DFT results

HSE06 on r2SCAN geometries gives the recoil ejection of Si from the surface of bare Si(100)-p(2×2) surface with asymmetric dimers (kick 50° from the outward normal at a random open azimuth to the Si atom, which has 3 Si-Si bonds to the surface and is outermost, 1.18 nm² cell at 0 K) (remark: the same calculation in r2SCAN missed its lab check on differences between elements' cohesive energies) an unrelaxed removal energy of neutral Si (all atoms fixed) of 6.47 eV.